Ni2Zr2Hf [P4/mbm, no. 127] was studied in r2SCAN, where its ε_2^inter(0.5 eV) equals 99, its ε_2^inter(0.75 eV) equals 64, its ε_2^inter(1 eV) equals 58, its ε_2^inter(1.25 eV) equals 43, its ε_2^inter(1.5 eV) equals 32 and its ε_2^inter(2 eV) equals 18.

Within r2SCAN, Au3Ag2Sb [Cmmm, no. 65] is found to have an ε_2^inter(0.5 eV) of 66, an ε_2^inter(0.75 eV) of 48, an ε_2^inter(1 eV) of 46, an ε_2^inter(1.25 eV) of 34, an ε_2^inter(1.5 eV) of 25 and an ε_2^inter(2 eV) of 17.

LiTl3Sb2Se6 [C2/m] was studied in r²SCAN+rVV10, where its ε_2^inter(3 eV) equals 18 and its ε_2^inter(5 eV) equals 4.9.

W4VNb3 [P4/mmm, no. 123] was studied in r2SCAN, where its ε_2^inter(3 eV) equals 19 and its ε_2^inter(5 eV) equals 24.

Within r2SCAN, MgCa2Sr [P4/mmm, no. 123] is found to have an ε_2^inter(0.5 eV) of 39, an ε_2^inter(0.75 eV) of 20, an ε_2^inter(1 eV) of 13, an ε_2^inter(1.25 eV) of 12, an ε_2^inter(1.5 eV) of 11 and an ε_2^inter(2 eV) of 4.8.

ZnRhZr4 [P4/mmm, no. 123] was studied in r2SCAN, where its ε_2^inter(3 eV) equals 14 and its ε_2^inter(5 eV) equals 10.

Within r2SCAN, BaRh2In2 [C2/m] is found to have an ε_2^inter(3 eV) of 8.7 and an ε_2^inter(5 eV) of 5.0.

Within r2SCAN, Zn6AgNiBa2 [Fm-3m, no. 225] is found to have an ε_2^inter(0.5 eV) of 10, an ε_2^inter(0.75 eV) of 27, an ε_2^inter(1 eV) of 8.3, an ε_2^inter(1.25 eV) of 8.8, an ε_2^inter(1.5 eV) of 12 and an ε_2^inter(2 eV) of 28.

Within r²SCAN+rVV10, Ba2Sb [I4/mmm, no. 139] is found to have an ε_2^inter(3 eV) of 8.5 and an ε_2^inter(5 eV) of 6.6.

Al2Ir2Ca [P4/nmm, no. 129] was studied in r2SCAN, where its ε_2^inter(3 eV) equals 13 and its ε_2^inter(5 eV) equals 4.9.

GaCuY [P6_3/mmc, no. 194] was studied in r2SCAN, where its ε_2^inter(0.5 eV) equals 48, its ε_2^inter(0.75 eV) equals 40, its ε_2^inter(1 eV) equals 22, its ε_2^inter(1.25 eV) equals 14, its ε_2^inter(1.5 eV) equals 18 and its ε_2^inter(2 eV) equals 9.3.

BiGa2Ag2 [P4/mbm, no. 127] was studied in r2SCAN, where its ε_2^inter(0.5 eV) equals 133, its ε_2^inter(0.75 eV) equals 107, its ε_2^inter(1 eV) equals 77, its ε_2^inter(1.25 eV) equals 55, its ε_2^inter(1.5 eV) equals 39 and its ε_2^inter(2 eV) equals 24.

SnRu2Y3 [P4/mmm, no. 123] was studied in r2SCAN, where its ε_2^inter(0.5 eV) equals 13, its ε_2^inter(0.75 eV) equals 16, its ε_2^inter(1 eV) equals 35, its ε_2^inter(1.25 eV) equals 42, its ε_2^inter(1.5 eV) equals 24 and its ε_2^inter(2 eV) equals 16.

Within r2SCAN, CuPd5Mg2 [Pbam, no. 55] is found to have an ε_2^inter(3 eV) of 10 and an ε_2^inter(5 eV) of 4.8.

Ga7Zn5Ca [Imm2, no. 44] was studied in r2SCAN, where its ε_2^inter(0.5 eV) equals 233, its ε_2^inter(0.75 eV) equals 137, its ε_2^inter(1 eV) equals 105, its ε_2^inter(1.25 eV) equals 64, its ε_2^inter(1.5 eV) equals 44 and its ε_2^inter(2 eV) equals 28.

CrB-type GaSc was studied in r2SCAN, where its ε_2^inter(0.5 eV) equals 39, its ε_2^inter(0.75 eV) equals 27, its ε_2^inter(1 eV) equals 23, its ε_2^inter(1.25 eV) equals 25, its ε_2^inter(1.5 eV) equals 20 and its ε_2^inter(2 eV) equals 15.